First-principles data

amorphous-phase InGaZnO4, O atom (neighbours Ga at 1.83 Å (which has 4 O), Ga at 1.92 Å (4 O), Zn at 2.12 Å (5 O)), defect-free, quenched sample 2, 1 eV broadening, energy scale calibrated to ZnO's measured peak by LAK with a full core hole on r2SCAN geometries (remark: such values missed their lab check; a learned potential made the glass) => O K-edge absorption threshold (taken at a cross-section of 0.25 Mb) 532.15 eV, intensity-weighted mean energy of the O K-edge absorption (528–548 eV) 538.32 eV, O K-edge XAS peak position (1st of 3 peaks) 535.4 eV, position of the 2nd of 3 oxygen K-edge absorption peaks 539.4 eV, E_peak (O K-edge absorption, peak 3 of 3) 546.2 eV
amorphous-phase Ga2O3, O atom (neighbours Ga at 1.90 Å (which has 4 O), Ga at 2.00 Å (4 O), Ga at 2.12 Å (4 O), Ga at 2.14 Å (5 O); 2.28 Å from the defect) at an O vacancy (charge 0; the missing O was bonded to 3 Ga; nearest metals Ga at 1.5 Å, Ga at 1.7 Å, Ga at 2.0 Å, Ga at 2.8 Å and Ga at 3.1 Å), 1 eV broadening, energy scale calibrated to ZnO's measured peak by r2SCAN with half a core hole (remark: such values missed their lab check; a learned potential made the glass) => O K-edge absorption threshold (taken at a cross-section of 0.25 Mb) 532.46 eV, intensity-weighted mean energy of the O K-edge absorption (528–548 eV) 538.72 eV, O K-edge XAS peak position (1st of 3 peaks) 534.8 eV, position of the 2nd of 3 oxygen K-edge absorption peaks 537.3 eV, E_peak (O K-edge absorption, peak 3 of 3) 541.0 eV